DFT results

According to DD-RSH-CAM, interstitial Ni in rhombohedral YOF [R-3m] has a distance from the Ni atom to its nearest neighbour, O (charge +4) of 2.01 Å, a distance from the Ni atom to its nearest neighbour, O (charge +2) of 2.15 Å, a distance from the Ni atom to its nearest neighbour, O (charge +1) of 2.04 Å, a distance from the Ni atom to its nearest neighbour, O (charge -1) of 2.05 Å and a distance from the Ni atom to its nearest neighbour, O (charge -2) of 2.07 Å.